DFT results

When a V_{O}⁰ center in rocksalt CdO (O-rich environment, 32 atoms per supercell) is calculated with GGA-PBE, the E_form is 2.52 eV.
When a two-dimensional crystal of B2O3 (space group R-3c) (4-layer slab) is calculated with r2SCAN+rVV10, the cleavage energy Ecl is 0.35 J m⁻².
When BaTl2 (10-10) (space group P63/mmc) (4.5 Å thick) is calculated with LDA, the density of electronic states g(E) within roughly 0.2 eV on either side of the Fermi level is 1.242 states/eV per atom.
When the (010) surface of InGa3As3Sb (space group Cm) (8.3 Å film) is calculated with GGA-PBEsol, the EA is 3.99 eV.
We ran r²SCAN on a two-dimensional crystal of SnGeTe4 (remark: doubtful) and found that its work function Φ is 5.25 eV.
We ran PBE+D3(BJ) on InAlN2 (11-20) (space group P3m1) (8.3 Å thick) and found that its E_vac − E_VBM is 5.29 eV.
When a film with its surfaces parallel to the (001) planes of Ca2CuO3 (around 12 Å in thickness) is calculated with GGA-PBEsol, the lattice parameter a is 3.236 Å, the unit-cell parameter b is 3.781 Å, the mean NN distance is 2.058 Å and the distance between the outermost atomic planes is 9.927 Å.
When SnPb2CdZnSe5 (space group Cm) is calculated with LAK (remark: doubtful: it includes the strain energy of another functional's geometry), the ΔHf is -0.56 eV/atom.